DFT results

Calculations on the reaction of TiI4 with HBr to form TiBrI3 and HI in the gas phase with ωB97X-D3(BJ) yield a new Ti–Br bond length in the first product of 2.30 Å, a first-product Mayer bond order for the newly created Ti–Br bond of 1.24, a first product's Hirshfeld charge on titanium of 0.20 e, a H–I internuclear separation for the new bond in the second-listed product of 1.61 Å and a MBO of the newly formed H–I bond in product 2 of 0.99.